[r2SCAN+rVV10] BiSbCl₆ in P1: computed least direct gap with spin-orbit coupling = 2.27 eV
[r2SCAN+rVV10] SnH2F2 in P21: computed least direct gap with spin-orbit coupling = 4.41 eV
[r2SCAN] K₂Hg₃F₈ in C2/m: computed least direct gap with spin-orbit coupling = 2.42 eV
[r2SCAN] Cs₂GeW₃O₁₂ in C2: computed least direct gap with spin-orbit coupling = 3.18 eV
[r2SCAN+rVV10] NaPbYBr₆ in P3̄1c: computed least direct gap with spin-orbit coupling = 3.05 eV
[r2SCAN] K₂PtRh₂O₆ in C2/m: computed least direct gap with spin-orbit coupling = 1.97 eV
[r2SCAN] Hf₂Pd₂InBi in I4̄2d: computed least direct gap with spin-orbit coupling = 0.38 eV
[r2SCAN+rVV10] K₂CaHgCl₆ in R3: computed least direct gap with spin-orbit coupling = 3.55 eV
[r2SCAN+rVV10] AlTe in C2/m: computed least direct gap with spin-orbit coupling = 1.55 eV
[r2SCAN] Li₂AgSbS₄ in I4̄: computed least direct gap with spin-orbit coupling = 1.74 eV
[r2SCAN+rVV10] LiTlZn2Br6 in C2/c: computed least direct gap with spin-orbit coupling = 3.48 eV
[r2SCAN+rVV10] W₂MoTe₂Se₄ in P3m1: computed least direct gap with spin-orbit coupling = 0.29 eV
[r2SCAN] Zn₄Ta₂O₉ in Pbcn: computed least direct gap with spin-orbit coupling = 3.94 eV
[r2SCAN] K₂CeTe₃O₁₂ in R3̄m: computed least direct gap with spin-orbit coupling = 2.16 eV
[r2SCAN] BiIn₂TaO₈ in Cmmm: computed least direct gap with spin-orbit coupling = 0.70 eV
[r2SCAN+rVV10] BaGeTe₃ in C2/m: computed least direct gap with spin-orbit coupling = 0.51 eV
[r2SCAN] ScTaCo₂Sb₂ in Pmn2₁: computed least direct gap with spin-orbit coupling = 1.02 eV
[r2SCAN+rVV10] PbBi₂Se₂S₂ in R3̄m: computed least direct gap with spin-orbit coupling = 0.08 eV
[r2SCAN] CaAuO2 in C2/m: computed least direct gap with spin-orbit coupling = 1.67 eV
[r2SCAN] Pb₂Ga(SeO₃)₂BrF₂ in P2₁: computed least direct gap with spin-orbit coupling = 3.67 eV
[r2SCAN] BiCd₂SbO₆ in R3: computed least direct gap with spin-orbit coupling = 2.72 eV
[r2SCAN] NaLaHgF6 in P3: computed least direct gap with spin-orbit coupling = 3.95 eV
[r2SCAN+rVV10] BiIn₂GaS₆ in C2/c: computed least direct gap with spin-orbit coupling = 1.57 eV
[r2SCAN] Zn₃GeTe₂F₆ in C2: computed least direct gap with spin-orbit coupling = 2.28 eV